Calculated properties

An O atom (neighbours Ga at 1.81 Å (which has 4 O), Zn at 1.89 Å (4 O), Zn at 1.93 Å (4 O)) in amorphous InGaZnO4 with a low mass density of 4.75 g cm⁻³ (defect-free, quenched sample 8, 1 eV broadening, energy scale calibrated to ZnO's measured peak) was studied in r2SCAN with half a core hole (remark: not checked against measurements; a learned potential made the glass), where its O K-edge σ_abs at peak 1 of 2 equals 0.83 Mb and its oxygen K-edge photoabsorption cross section at peak 2 of 2 equals 1.27 Mb.
Within r2SCAN with a full core hole, an O atom (neighbours Ga at 1.87 Å (which has 4 O), In at 2.10 Å (6 O), In at 2.13 Å (6 O)) in amorphous oxide of In and Ga in the atomic ratio 2:1 (defect-free, quenched sample 5, rearranged to a lower form, 1 eV broadening, energy scale calibrated to ZnO's measured peak) (remark: not checked against measurements; a learned potential made the glass) is found to have an O K-edge σ_abs at peak 1 of 4 of 0.97 Mb, an oxygen K-edge photoabsorption cross section at peak 2 of 4 of 0.89 Mb, an O K-edge XAS peak height (absolute cross section, 3rd of 4 peaks) of 0.90 Mb and a maximum cross-section of the 4th of 4 peaks in the O K-edge absorption spectrum of 0.58 Mb.